First-principles data

Cr3 Mn9 P7 Pr2 (P6̄, No. 174) by PBE -> cell length a 9.509 Å, lattice parameter c 3.630 Å
Ni1 Pt1 V1 (C2/c, No. 15), (001) biaxial strain, ε = +1.2% by PBEsol -> cell length a 4.563 Å, length of lattice vector b 7.974 Å, lattice parameter c 4.530 Å, density 13.12 g/cm^3, average distance from each atom to its closest neighbor 2.590 Å, shortest Pt–neighbor distance in the first coordination shell 2.591 Å
TiSn3S8 (Cmmm), at 1.5 GPa by r2SCAN -> cell length a 9.248 Å, length of lattice vector b 12.78 Å, lattice parameter c 4.367 Å, density 4.248 g/cm^3, average distance from each atom to its closest neighbor 2.491 Å, avg. NN distance at the Ti site (8 neighbors) 2.465 Å
Mo4 S5 Se3 (P3m1, No. 156) by PBE+D3(BJ) -> cell length a 3.195 Å, lattice parameter c 24.63 Å, density 5.957 g/cm^3, average distance from each atom to its closest neighbor 2.443 Å